the reaction Zn(C2H5)2F* → Zn(C2H5)2* + F* on Ru(0001) by rev-vdW-DF2 (remark: this method missed its lab check; only an estimate, as no saddle converged; a reactant or product has no intact minimum; further bonds break past the saddle) → activation energy from the adsorbed reactant 0.17 eV